DFT results

| Crystal | Case | Method | Remark | Shortest O–Hf bond length [angstrom] | Maximum O–Hf bond length [angstrom] | Substrate–adsorbate bond distance d(O–Mg) [angstrom] |
|---|---|---|---|---|---|---|
| hydroxylated monoclinic HfO2(001), with 7.6 bridging OH per nm² | surface O atom (bonded to 2 Hf, and to Mg of the adsorbate; 0.7 Å below the adsorbate-free surface's top heavy atom; one of 2 alike) beside the adsorbed product of the step O-H* + MgCp2 → O-Mg(C5H5)* + CpH, coverage 0.95 per nm² | r2SCAN+rVV10 | the product may have lower forms | 2.03 | 2.08 | 2.00 |